Computed values

compound; space group; case; method; remark; magnetization M [Bohr magnetons per atom]
CuCoC8N12; Cmmm, no. 65; -; PBEsol+SOC; "not the ground state; doubtful"; 0.09
Zr4CrZn3; P4/mmm; (110) surface, 4.6 Å film; PBEsol; -; 0.05